First-principles data

r2SCAN predicts that HoIrSn in P-62m (remark: 4f moments left out) has a net magnetization of 0.00 μB per atom.

r2SCAN gives a Tl3TeO3F3(10-11) slab in R3m, #160 (remark: perhaps lowered by a distortion) a surface formation energy of 0.19 J/m2.